DFT results

Within r2SCAN meta-GGA, vanadium (V, which isn't a vacancy) on Cu's site in Cu2O (space group Pn-3m) is found to have a closest vanadium–oxygen distance, charge state +2 of 1.87 angstrom, an off-center distance of the V dopant, charge state +2 of 0.04 angstrom, a closest vanadium–oxygen distance, charge state +1 of 1.88 angstrom, an off-center distance of the V dopant, charge state +1 of 0.20 angstrom, a closest vanadium–oxygen distance, charge state -1 of 1.75 angstrom and an off-center distance of the V dopant, charge state -1 of 0.32 angstrom.